{"compound": "AlAu2Mn", "space_group": "P4/mmm", "system": "neutral antisite manganese on the aluminum sublattice (MnAl), supercell of 32 atoms", "method": "PBEsol+DMFT", "remark": "not the ground state", "max. long-lived d moment (PM state) [μ_B]": 3.971, "max. instantaneous d moment [μ_B]": 4.050}
{"compound": "tantalum disilicide", "space_group": "P3112", "system": "substitutional tungsten on the tantalum site (WTa), 1 out of 9", "method": "r²SCAN", "substitution energy [eV]": 0.68}
{"compound": "Zn2HgS2Se", "space_group": "R3m", "system": "substitutional chlorine on the sulfur site (ClS) (next to 4 Zn), 1 out of 8", "method": "r²SCAN", "cell parameter a [Å]": 3.986, "unit-cell parameter c [Å]": 30.36, "average bond length at the dopant site (4 nearest neighbors) [Å]": 2.636, "atomic volume change ΔΩ/Ω0 [%]": 2.908}
{"compound": "NiPS", "space_group": "P21/c", "system": "(010) surface, 5.5 Å film", "method": "HSE06", "remark": "doubtful: it includes the strain energy of another functional's geometry", "E_surf [J/m²]": 0.53}
{"compound": "Fe4Co3Ni9", "space_group": "P-4m2", "method": "GGA-PBEsol", "formation energy [eV/atom]": -0.07}
{"compound": "Zr8CN7", "space_group": "P4/mmm", "system": "neutral nitrogen monovacancy (VN) (site 2 of 4), 32-atom supercell, elemental reference states", "method": "r2SCAN+SOC", "remark": "doubtful: it includes the strain energy of another functional's geometry", "E_f [eV]": 3.75}
{"compound": "Pt2TiSe3Te3", "space_group": "P3m1", "system": "substitutional iodine on the tellurium site (ITe) (site 1 of 3), 1 out of 12", "method": "rVV10", "D(E) averaged from about 0.4 eV below to about 0.4 eV above EF [states/eV per atom]": 0.540, "spin polarisation in the vicinity of the Fermi level [%]": 25.36, "total spin magnetic moment of the cell [μ_B]": 1.565}
{"compound": "CrAsSe", "space_group": "P213", "system": "neutral chromium monovacancy (VCr), supercell of 24 atoms", "method": "GGA-PBEsol", "total spin magnetic moment of the cell [μ_B]": 18, "highest spin moment of any atom [μ_B]": 2.876}
{"compound": "TiV7", "space_group": "R-3m", "system": "Ta substituting for Ti, 1 in 4", "method": "GGA-PBEsol", "substitution energy [eV]": -0.06}
{"compound": "Sn3AlIr4La2", "space_group": "P-4m2", "system": "neutral antisite aluminum on the tin sublattice (AlSn) (4-fold site), 30-atom supercell, elemental reference states", "method": "HSE06", "remark": "doubtful: it includes the strain energy of another functional's geometry", "E_f [eV]": -0.68}
{"compound": "BiIn4Ag15", "space_group": "P4/mmm", "system": "neutral indium monovacancy (VIn) (site 2 of 2), supercell of 40 atoms", "method": "GGA-PBEsol", "D(E) averaged from about 0.4 eV below to about 0.4 eV above EF [states/eV per atom]": 0.310}
{"compound": "neodymium(III) bromide", "space_group": "Cmcm", "method": "rVV10", "net spin moment [μB/atom]": 0.75}